DFT results

[r²SCAN+rVV10] polar tetragonal (P4mm) KNbO3(001) slab between the (001) faces of two short-circuited palladium electrodes, 16 cation planes thick, ending in NbO2 below and KO above, fcc Pd strained to fit the film, abrupt single-domain model, polarized toward the top interface, reached by spontaneous reversal from the opposite polarity, planes counted from the interface that the polarization points away from (remark: not checked against measurements): layer-resolved density of states at E_F for cation layer 13 = 0.0019 per eV per cation, layer-resolved density of states at E_F for cation layer 14 = 0.00012 per eV per cation, layer-resolved density of states at E_F for cation layer 15 = 0.029 per eV per cation, layer-resolved density of states at E_F for cation layer 16 = 0.019 per eV per cation